CHGNet 0.3.0 (machine-learned potential) predicts that cubic BaLaO6PPb in F-43m (+3% biaxial strain in the (001) plane, other dimensions held) has a strain energy per atom of 24.77 meV atom⁻¹ and a mean biaxial stress (tension positive) of 8.541 GPa.